Simulation summary

Calculations on palladium incorporated on the yttrium sublattice in rhombohedral yttrium oxyfluoride [R3̄m] with DD-RSH-CAM (remark: this charge state isn't settled) yield a nearest-neighbour Pd–O distance, charge state +4 of 1.86 angstrom, an off-center distance of the Pd dopant, charge state +4 of 0.38 angstrom, a nearest-neighbour Pd–O distance, charge state +3 of 1.87 angstrom, an off-center distance of the Pd dopant, charge state +3 of 0.30 angstrom, a nearest-neighbour Pd–O distance, charge state 0 of 1.90 angstrom and an off-center distance of the Pd dopant, charge state 0 of 0.85 angstrom.
With HSE06 hybrid DFT, we obtain for palladium incorporated on the silicon sublattice in zircon (ZrSiO₄) a nearest-neighbour Pd–O distance, charge state -2 of 1.88 angstrom, an off-center distance of the Pd dopant, charge state -2 of 0.67 angstrom, a nearest-neighbour Pd–O distance, charge state -3 of 1.95 angstrom, an off-center distance of the Pd dopant, charge state -3 of 0.85 angstrom, a nearest-neighbour Pd–O distance, charge state -4 of 1.98 angstrom and an off-center distance of the Pd dopant, charge state -4 of 0.86 angstrom.